Simulation summary

Within DFT-r2SCAN, trigonal Ca1 La3 Sn2 [P-3m1, no. 164] is found to have an average DOS within approximately ±0.4 eV of the Fermi level of 0.987 states/eV per atom. Within DFT-PBE, In6GaSb7 [R3m] (remark: doubtful) is found to have an average DOS within approximately ±0.4 eV of the Fermi level of 0.058 states/eV per atom. Within DFT-PBEsol, neutral Zr on the W site in trigonal Si1 W1 Zr1 [P31m, no. 157] (supercell of 27 atoms) is found to have an average DOS within approximately ±0.4 eV of the Fermi level of 0.765 states/eV per atom. orthorhombic As2 Fe1 Mn1 Na1 [Cmme, no. 67] was studied in DFT-PBE, where its average DOS within approximately ±0.4 eV of the Fermi level equals 0.670 states/eV per atom, its degree of spin polarisation around EF equals -30.96 % and its maximum atom-resolved spin moment equals 1.975 μB. A neutral Lu interstitial in LuBa2Cu3O6 [P4/mmm] (48-atom cell) was studied in DFT-PBEsol, where its average DOS within approximately ±0.4 eV of the Fermi level equals 0.174 states/eV per atom. Within RPBE, rock-salt NbC [Fm-3m] is found to have an average DOS within approximately ±0.4 eV of the Fermi level of 0.378 states/eV per atom. rhombohedral C1 Si3 [R-3m, no. 166] was studied in GFN1-xTB (tight binding), where its average DOS within approximately ±0.4 eV of the Fermi level equals 0.161 states/eV per atom. Within DFT-PBEsol, hexagonal Cs1 Na2 [P6_3/mmc, no. 194] is found to have an average DOS within approximately ±0.4 eV of the Fermi level of 0.594 states/eV per atom. A neutral Ti vacancy in TiTaAl6 [Cmmm] (32-atom cell) was studied in DFT-PBEsol, where its average DOS within approximately ±0.4 eV of the Fermi level equals 0.300 states/eV per atom. Within DFT-PBEsol, hexagonal MoN (molybdenum mononitride) [P6_3/mmc, no. 194] is found to have an average DOS within approximately ±0.4 eV of the Fermi level of 0.404 states/eV per atom. Within rVV10, trigonal Pd1 Se1 Te1 [P3m1, no. 156] is found to have an average DOS within approximately ±0.4 eV of the Fermi level of 0.407 states/eV per atom. A Mn substitutional on vanadium in trigonal N3 V2 [P-3m1, no. 164] (1 out of 14) was studied in DFT-r2SCAN (remark: doubtful), where its average DOS within approximately ±0.4 eV of the Fermi level equals 0.440 states/eV per atom. Within optB88-vdW, the neutral O self-interstitial in orthorhombic O8 Pb1 Ru3 [Cmmm, no. 65] (supercell of 24 atoms) is found to have an average DOS within approximately ±0.4 eV of the Fermi level of 0.628 states/eV per atom. hexagonal Mo2 Se8 Sn1 Ta1 [P-6m2, no. 187] was studied in DFT (LDA), where its average DOS within approximately ±0.4 eV of the Fermi level equals 0.363 states/eV per atom. A Bi substitutional on Sn in rhombohedral Ge1 Si2 Sn1 [R3m, no. 160] (1 out of 7) was studied in DFT-PBEsol (remark: doubtful), where its average DOS within approximately ±0.4 eV of the Fermi level equals 0.186 states/eV per atom. Within revPBE, tetragonal Nb2 O12 Pb1 Sr4 Ti1 [P4/mmm, no. 123] is found to have an average DOS within approximately ±0.4 eV of the Fermi level of 0.143 states/eV per atom. A neutral missing Sr atom in orthorhombic Sr2CuO3 (distrontium cuprate) [Immm, no. 71] (supercell of 30 atoms) was studied in DFT-r2SCAN, where its average DOS within approximately ±0.4 eV of the Fermi level equals 0.128 states/eV per atom. Within DFT-r2SCAN, Zn substituting for Co in CoCuSn2 [P-3m1] (16.7% Zn) is found to have an average DOS within approximately ±0.4 eV of the Fermi level of 0.558 states/eV per atom. Within DFT-PBE, Hf2Zr2NbN5 [R3m] is found to have an average DOS within approximately ±0.4 eV of the Fermi level of 0.336 states/eV per atom. An O substitutional on C (next to 2 Hf, 2 Nb and 2 Ta) in orthorhombic C4 Hf1 Nb2 Ta1 [Cmmm, no. 65] (O doping level: 12.5%) was studied in DFT-r2SCAN, where its average DOS within approximately ±0.4 eV of the Fermi level equals 0.270 states/eV per atom. Within DFT-PBE, monoclinic C3 Ge3 Si5 Sn1 [Cm, no. 8] is found to have an average DOS within approximately ±0.4 eV of the Fermi level of 0.134 states/eV per atom. Within DFT-PBE, Nb2CN [R-3m] is found to have an average DOS within approximately ±0.4 eV of the Fermi level of 0.330 states/eV per atom. An Al substitutional on Co in trigonal Co2 Ni1 Si6 [P-3m1, no. 164] (Al doping level: 12.5%) was studied in WC, where its average DOS within approximately ±0.4 eV of the Fermi level equals 0.247 states/eV per atom. A Ga substitutional on Si in tetragonal Co1 Fe1 La2 Si2 [P-4m2, no. 115] (1 out of 8) was studied in DFT-PBE, where its average DOS within approximately ±0.4 eV of the Fermi level equals 0.707 states/eV per atom.